Simulation summary

At the PET-OMat-S (machine-learned potential) level, AlB2-type molybdenum diboride shows a minimum optical phonon frequency ω_min at the Γ point (imaginary modes negative) of 290.8 cm^-1.
At the vdW-DF-cx level, B1 rubidium hydride (remark: doubtful: the differences between the cells may be largely numerical noise or rounding) shows a CBM effective mass of 0.44 m₀.
At the GGA-PBE level, In₄N₃P [P4̄3m] shows a bulk modulus of 97 GPa.
At the r2SCAN+rVV10 level, Mg₅S₃Se₂ [R3m] shows a CBM effective mass of 0.25 m₀.
At the GGA-PBEsol level, TaV₂ Laves phase [Fd3̄m] (-1% uniaxial strain along [001]) (remark: without LO-TO splitting) shows a highest phonon wavenumber at q = 0 (without LO–TO splitting) of 374 cm^-1.
At the GGA-PBEsol level, BaO [Fm-3m] (on the lattice of SrO) (remark: doubtful) shows a total (electronic + ionic) dielectric constant of 32.9. When unstrained BaO (cubic) is measured, the static permittivity is 34 (at 1 MHz).
At the PET-OMat-S (machine-learned potential) level, Chevrel-phase LiMo₆Se₈ shows a cell volume per atom of 21.0 A^3/atom.
According to GGA-PBE, Zr3S4 [Cmmm] (+3% biaxial strain in the (100) plane, other dimensions held) has a nearest-neighbor distance averaged over all atoms of 2.631 Å, a shortest Zr nearest-neighbour distance of 2.626 Å and a longest Zr–neighbour distance in the first coordination sphere of 2.688 Å.